Sc2GeAt2 (R-3m, no. 166), (0001) biaxial strain, ε_∥ = -3%, ε_⊥ = 0 by OFR2 => DOS within ~0.2 eV of E_F 0.169 states/eV per atom
CrCoPd6 (P4/mmm, no. 123) by HSE06 (remark: not the ground state; doubtful) => mean atomic volume 14.9 Å3/atom